lone Al adatom on free-standing Cairo-pentagonal monolayer PdSe2
functional: rev-vdW-DF2
remark: such values missed their lab check
(1+/0) thermodynamic transition level above the valence band edge: 0.41 eV
(1+/0) thermodynamic transition level below the conduction band edge: 0.98 eV
defect level ε(+1/0) with respect to the vacuum level: -5.19 eV
(0/1−) thermodynamic transition level above the valence band edge: 0.96 eV
(0/1−) thermodynamic transition level below the conduction band edge: 0.43 eV
defect level ε(0/-1) with respect to the vacuum level: -4.64 eV

Si–O bond cleavage in Si(OH)F2-OSiH3 (a cluster model of SiO2) by F⁻ in aqueous solution, associative pathway, 2 additional explicit waters, etchant concentration 1 mol/L
functional: PBE0-D3(BJ)/SMD//B3LYP-D4
remark: this method missed its lab check; the change with temperature is unreliable
log10 of the per-bond transition state theory rate in s⁻¹ at 80 °C in 1 M etchant: 1.9

gaseous ZrBr4, name: zirconium tetrabromide
functional: r2SCAN-D4//ωB97X-D3(BJ)
vertical ionisation energy (VIE): 10.16 eV

second transition state in the aqueous oxidation of the Si-Si bond of Si(SiH3)2F-SiH3 (a cluster model of silicon) by H2O2, 3 further explicit waters, etchant at 1 mol/L, multistep oxidation; at this point: Si-O forms, Si-Si breaks, O-O breaks and H transfer
functional: ωB97M-V/SMD//B3LYP-D4
Wiberg bond order between the central Si and the leaving Si: 0.73
intrinsic atomic orbital (IAO) charge on the Si center: 0.74 e
IAO partial charge of the leaving silicon atom: 0.27 e

amorphous TiO2 surface with an OH density of 4.1 nm⁻², reaction O-H* + HfCp(OMe)3 → O-Hf(OMe)3* + CpH (HfCp(OMe)3 = (cyclopentadienyl)trimethoxohafnium), A = 1.46 nm² per cell
functional: r2SCAN+rVV10
remark: not checked against measurements; one patch of a glass that a learned potential made
ΔE_rxn (separated reactants → adsorbed products): -1.74 eV
reaction energy from the separated reactants to the separated products: -1.28 eV
desorption energy of the gaseous by-product: 0.45 eV

α-aluminum oxide, V_O–V_O complex, charge +2, atom: O with 4 Al at 1.89 to 1.94 Å, 2.4 Å from the defect
functional: HSE06 ΔSCF on r2SCAN geometries
remark: such values missed their lab check
O 1s core-level shift (CLS) referenced to the ideal bulk crystal: 0.94 eV

m-hafnia, La_Hf–H_i complex, charge +1, spin 1/2, about C1 symmetry, nucleus: Hf with 7 O at 2.03 to 2.23 Å, 3.1 Å from the atom with the most spin
functional: HSE06
remark: the isotropic part lacks core polarization
principal component of A(¹⁷⁷Hf) with the smallest absolute value: -7.17 MHz
¹⁷⁷Hf HFC principal value A_ii (second largest in magnitude): -7.32 MHz
¹⁷⁷Hf A-tensor eigenvalue of largest magnitude: -8.27 MHz

[Sb(H3SiO4)(OH)2(H2O)] in aqueous solution, seesaw, singlet, ligand bound by 1 O, protonated at O ×3; ligand, in any protonation state: silicate
functional: B3LYP-D4/C-PCM with no outer waters
internuclear distance between the most positively charged H and the O bonded to it: 0.971 Å
zero-point vibrational energy (ZPVE): 256.4 kJ mol⁻¹
coordination number of Sb: 4

HF-mediated Si–O cleavage of SiF3-OGe(OH)3 in water (cluster model for the oxide of SiGe), with 3 extra explicit water molecules and 1 M etchant, via an associative route other than the lowest route identified
functional: r2SCAN-D4/SMD//B3LYP-D4
remark: this method missed its lab check; the vibrations don't confirm a saddle
ΔG‡ at 25 °C (maximum rise in G from the reactants or any prior minimum): 30.7 kJ mol⁻¹

a-In-Zn-O (cation ratio In:Zn = 1:5), O atom (bonded to 4 Zn; 3.51 Å from the defect) at an O vacancy (charge 0; the missing O was bonded to 4 Zn; nearest metals Zn at 1.7 Å, Zn at 1.9 Å, Zn at 2.1 Å, Zn at 2.8 Å and Zn at 2.9 Å)
functional: r2SCAN
remark: such values missed their lab check; a learned potential made the glass; it may ionize in a larger cell; the sign means little, as η is near 1
¹⁷O quadrupolar coupling constant C_Q: 2.23 MHz
η_Q: 0.96

the gas-phase ligand exchange MoCl5 + AlI3 → MoCl4I + AlClI2
functional: PW6B95-D3(BJ)//ωB97X-D3(BJ)
remark: not checked against measurements
H(products) − H(reactants) at 298 K: -24.1 kJ mol⁻¹

2H-tungsten diselenide [P63/mmc], Ag_W defect, under the most favourable growth conditions for the dopant, Δμ_Ag = -0.16 eV and Δμ_W = -1.74 eV relative to the elemental phases
functional: r2SCAN+rVV10 with HSE06 band edges
remark: a lower state may be missing; the defect may not keep this charge in a larger cell; not checked against measurements
formation energy E_f of the defect with charge +2 for a Fermi level at the top of the valence band: 3.90 eV

tetragonal (P42/nmc) HfO2 with Mg on 6.25% of the cation sites and compensating vacancies on 3.12% of the O sites, stress-free, one quasi-random Hf30Mg2O62 cell
functional: r2SCAN
remark: not checked against measurements; the tetragonal cell is distorted, and is tetragonal only on average
shortest lattice parameter of the pseudocubic cell: 5.073 Å
intermediate pseudocubic lattice constant: 5.073 Å
max(a_pc, b_pc, c_pc): 5.154 Å

α-quartz SiO2 [P3221], As on Si's site, charge 0, spin 1/2, about C2 symmetry, nucleus: Si with 4 O at 1.61 to 1.63 Å, 3.13 Å from the atom with the most spin, mean of 2 alike
functional: r2SCAN on HSE06 geometries
remark: this charge is never the stable one; the isotropic part lacks core polarization
isotropic ²⁹Si hyperfine parameter A_iso: 0.53 MHz
²⁹Si anisotropic HFCC A_aniso (A∥ = A_iso + 2A_aniso): 0.28 MHz

a-In-Zn-O (cation ratio In:Zn = 1:1), In atom (bonded to 5 O; 2.76 Å from the defect) at interstitial H (charge -1; as H on metal; nearest metals In at 1.7 Å, In at 1.9 Å, In at 2.7 Å, In at 2.8 Å and In at 3.4 Å)
functional: HSE06 on r2SCAN geometries
remark: such values missed their lab check, which had only other elements; a learned potential made the glass; usually not the lowest form at this charge
C_Q (e²qQ/h) of ¹¹⁵In: -147 MHz

the aqueous equilibrium [Ti(OH)4(H2O)2] + C2F3O2⁻ + H⁺ ⇌ [TiO(C2F3O2)(OH)(H2O)3] + H2O, ligand, in any protonation state: trifluoroacetate
functional: PBE0-D3(BJ)/SMD//B3LYP-D4 with no outer waters and a literature proton hydration energy
remark: not checked against measurements, and ωB97M-V/SMD's mean absolute error on binding constants is 8.1 log units
base-10 logarithm of the equilibrium constant at 25 °C: 5.7